formula  case  functional  remark  In 1s binding energy shift without final-state effects, relative to the In average in the defect-free film [eV]  initial-state In 1s core-level binding energy shift relative to the same atom in the defect-free structure [eV]
low-density amorphous structure of InGaZnO4 at 4.75 grams per cubic centimetre  In atom (with a share of the trapped electrons; neighbours O at 2.19 and 2.44 Å; nearest metal Zn at 3.35 Å; 2.91 Å from the defect) at an O vacancy holding one H (charge -1; as H on metal; the missing O was bonded to 3 In; nearest metals In at 2.0 Å, In at 2.6 Å, In at 2.9 Å, Zn at 3.1 Å and In at 3.6 Å)  r2SCAN  not checked against measurements; a learned potential made the glass; metals trap two of the electrons, and in HSE06 such forms are almost never as stable as charge +1; without the cell's charged background, about 0.2 eV higher per unit of positive charge; with the core hole its sign may differ  0.41  0.67